DFT results

| compound | system | theory | remark | energy of the uncleaved crystal above the bulk monoclinic phase (space group P21/c) [meV per cation] |
|---|---|---|---|---|
| unsupported 7-cation-layer (001) slab cleaved from ferroelectric o-HfO<sub>2</sub> (Pca21) | bulk polarization along c, pristine surfaces, named by the polarization of the unrelaxed slab | LDA on r2SCAN+rVV10 geometries | not checked against measurements | 48.6 |